DFT results

Rb2PbI2F2 (I4/mmm) by r2SCAN+rVV10 => conduction-band density-of-states effective mass 1.3 m_e, effective conduction band density of states (300 K) 3.5e+19 cm^-3, energy difference between the first and second conduction bands 0.00 eV, effective mass (holes) 1.9 m_e, hole density-of-states effective mass 3.0 m_e, N_V (300 K) 1.3e+20 cm^-3
W3MoSe4S4 (P-6m2) by r2SCAN+rVV10 => C11 225 GPa, C12 51.0 GPa, C13 10.6 GPa, C33 48.9 GPa, C44 15.9 GPa